First-principles data

| crystal | space group | case | theory | remark | result |
|---|---|---|---|---|---|
| rhombohedral Tl₈Ge₅O₁₄ | R3̄c | N on the O site (NO) | the study of a defect in DD-RSH-CAM (with r²SCAN's lattice and size correction) | - | E_C − E_D (DD-RSH-CAM) 3.62 eV; DD-RSH-CAM acceptor transition level of the defect relative to the valence band maximum 1.65 eV; min(E_T − E_V, E_C − E_T) for the deepest defect level in DD-RSH-CAM 1.65 eV |
| tetragonal CuMgBeInTe₄ | I4̄ | interstitial H (Hᵢ) | the study of a defect in DD-RSH-CAM (with r²SCAN+rVV10's lattice and size correction) | - | E_C − E_D (DD-RSH-CAM) 1.37 eV; DD-RSH-CAM acceptor transition level of the defect relative to the valence band maximum 1.04 eV; min(E_T − E_V, E_C − E_T) for the deepest defect level in DD-RSH-CAM 1.04 eV; E_f(H_i⁺) at the VBM (DD-RSH-CAM, relative to H₂ gas) 1.00 eV |
| rhombohedral CdZnTe₂ | R3m | interstitial H (Hᵢ) | the study of a defect in DD-RSH-CAM (with r²SCAN's lattice and size correction) | - | E_C − E_D (DD-RSH-CAM) 0.81 eV; DD-RSH-CAM acceptor transition level of the defect relative to the valence band maximum 1.25 eV; min(E_T − E_V, E_C − E_T) for the deepest defect level in DD-RSH-CAM 0.81 eV; E_f(H_i⁺) at the VBM (DD-RSH-CAM, relative to H₂ gas) 0.99 eV |
| CdInAlGeN4 | Pc | N vacancy | a hydrogen-like model (on r²SCAN+rVV10's band mass) | a hydrogen-like estimate | E_C − E_D (DD-RSH-CAM) 0.02 eV |
| cubic ZrOSe | P2₁3 | N on the O site (NO) | the study of a defect in DD-RSH-CAM (with r²SCAN's lattice and size correction) | - | E_C − E_D (DD-RSH-CAM) 2.46 eV; DD-RSH-CAM acceptor transition level of the defect relative to the valence band maximum 0.66 eV; min(E_T − E_V, E_C − E_T) for the deepest defect level in DD-RSH-CAM 0.66 eV |
| tetragonal Sr₂MgHgP₂F₂ | P4̄m2 | vacancy on the F sublattice (VF) | the study of a defect in DD-RSH-CAM (with r²SCAN+rVV10's lattice and size correction) | - | E_C − E_D (DD-RSH-CAM) 0.52 eV; distance of the deepest anion-vacancy transition level from the closest band edge in DD-RSH-CAM 0.52 eV |
| trigonal Sr₃PtTi₂O₉ | P3̄c1 | Na on the Sr site (NaSr) | the study of a defect in DD-RSH-CAM (with r²SCAN's lattice and size correction) | - | E_C − E_D (DD-RSH-CAM) 3.77 eV; DD-RSH-CAM acceptor transition level of the defect relative to the valence band maximum 0.77 eV; min(E_T − E_V, E_C − E_T) for the deepest defect level in DD-RSH-CAM 0.77 eV |
| orthorhombic PbHfS₃ | Pnma | vacancy on the S sublattice (VS) | the study of a defect in DD-RSH-CAM (with r²SCAN's lattice and size correction) | - | E_C − E_D (DD-RSH-CAM) 0.76 eV; DD-RSH-CAM depth of the S vacancy's deepest charge transition level from the nearer of the VBM and CBM 0.86 eV |
| tetragonal Li₄MgIn₂SiTe₄Se₄ | P4̄2m | vacancy on the Se sublattice (VSe) | the study of a defect in DD-RSH-CAM (with r²SCAN+rVV10's lattice and size correction) | - | E_C − E_D (DD-RSH-CAM) 1.21 eV; distance of the deepest anion-vacancy transition level from the closest band edge in DD-RSH-CAM 0.87 eV |
| monoclinic Ba₂B₄Se₁₃ | P2₁/c | interstitial H (Hᵢ) | the study of a defect in DD-RSH-CAM (with r²SCAN's lattice and size correction) | - | E_C − E_D (DD-RSH-CAM) 1.74 eV; DD-RSH-CAM acceptor transition level of the defect relative to the valence band maximum 1.09 eV; min(E_T − E_V, E_C − E_T) for the deepest defect level in DD-RSH-CAM 1.09 eV; E_f(H_i⁺) at the VBM (DD-RSH-CAM, relative to H₂ gas) 0.30 eV |
| tetragonal AgZn₂BSe₄ | I4̄2m | vacancy on the Se sublattice (VSe) | the study of a defect in DD-RSH-CAM (with r²SCAN's lattice and size correction) | - | E_C − E_D (DD-RSH-CAM) 1.54 eV; DD-RSH-CAM acceptor transition level of the defect relative to the valence band maximum 2.02 eV; distance of the deepest anion-vacancy transition level from the closest band edge in DD-RSH-CAM 1.15 eV |
| orthorhombic YScS₃ | Pnma | Mg on the Sc site (MgSc) | the study of a defect in DD-RSH-CAM (with r²SCAN's lattice and size correction) | - | E_C − E_D (DD-RSH-CAM) 2.75 eV; DD-RSH-CAM acceptor transition level of the defect relative to the valence band maximum 0.34 eV; min(E_T − E_V, E_C − E_T) for the deepest defect level in DD-RSH-CAM 0.34 eV |